Simulation summary

PBE+D3(BJ) gives Hf2Pd3AlCl2 [I-4m2] an atomic volume of 20 Å³/atom. r2SCAN+rVV10 gives GaAlSb2 [Cm] a DOS within ~0.2 eV of EF of 0.378 states/eV per atom.